Simulation summary

Al1 C2 Ga3 O2 (Fmm2) by AM05 => mean atomic volume 11.9 Å^3/atom
NaIn3P2Se2 (P-4m2) by DFT (LDA) => mean atomic volume 26.8 Å^3/atom
La2 O6 Sn1 Sr1 (R-3), -1.5% [11-20] uniaxial strain by WC => mean atomic volume 15.6 Å^3/atom
S2 Se2 Sn1 Ti1 (P-3m1) by rev-vdW-DF2 => mean atomic volume 22.9 Å^3/atom
C2 Ti3 V1 (P6_3/mmc) by SCAN+rVV10 => mean atomic volume 12.3 Å^3/atom
Ga2 Ru1 (Fddd) by DFT-r2SCAN => mean atomic volume 14.0 Å^3/atom
InAlP2 (I-42d), -3% biaxial strain in the (001) plane by PET-OMat-S (machine-learned potential) => mean atomic volume 22.7 Å^3/atom
TiTeSe2S2 (P-1), +1.2% biaxial strain in the (100) plane by rVV10 => mean atomic volume 24.7 Å^3/atom